DFT results

Calculations on the reaction O-H* + MoCl5 → O-MoCl4* + HCl at a full inhibitor layer of hexafluoroacetylacetone (enol) (bound by Hhfac + OH* → C5HO2F6* + H2O; 2.7 per nm²), less one molecule per cell, on amorphous Al2O3 with 7.2 OH per nm² (1.11 nm² cell) with r2SCAN+rVV10 (remark: one patch of a glass that a learned potential made; the slab has a lower form) yield a Bader charge of the reacting Mo atom at the transition state of 2.25 e and a Bader charge of the reacting Cl atom at the transition state of -0.52 e. Calculations on an O atom (bonded to 3 Hf at 2.04 to 2.19 Å and 1 Ti at 2.08 Å; 2.1 Å into the amorphous HfO2 from the electrode's outer plane) in a stack of Ti3AlC(001)/a-HfO2/Ti3AlC(001) stack with LAK ΔSCF on r2SCAN geometries (remark: atoms' shifts narrowly missed their lab check; one small model of the interface; the stack's own moments are left out; the oxide's binding energies are probably too high) yield an O 1s XPS peak position in binding energy (EF = 0, calibrated to one measured peak) of 531.43 eV.